| compound | space group | system | functional | remark | result | expt. |
|---|---|---|---|---|---|---|
| 3C-GaP | - | Bi incorporated on the P sublattice, 6.25% Bi | SOGGA11 | - | calculated widest DOS gap near the Fermi level E_F 0.634 eV; calculated HOMO-LUMO energy gap ΔE_HL 0.634 eV | GaP (F-43m): band gap = 2.25 eV (p-type) |
| Mn6InGa3Al2 | Cm | - | r2SCAN | - | calculated density 6.695 g/cm^3; ⟨d_NN⟩ 2.681 angstrom; cell parameter a 7.871 angstrom; b-axis length 7.607 angstrom; cell parameter along the c axis 6.180 angstrom; β (conventional cell) 108.5 degrees | - |
| SnPt2STe3Se2 | Cm | - | MS1 | doubtful: it includes the strain energy of another functional's geometry | ΔH_f -0.29 eV per atom | - |
| Y2CoAg | P4/mmm | (110) surface, 7.1 Å film | PBEsol+DMFT | - | long-time d-shell moment in the paramagnet (maximum over sites) 0.260 Bohr magnetons; largest unscreened (instantaneous) d-shell local moment 1.500 Bohr magnetons; quasiparticle mass enhancement 1/Z 1.129 | - |